Q: What does r2SCAN give for LiTi₃CN₃ (space group No. 221)?
A: The density is 4.57 g/cm³, the energy above competing phases is 137 meV/atom, the cohesive energy is 6.08 eV/atom and the states at Fermi level is 0.16 per eV per atom.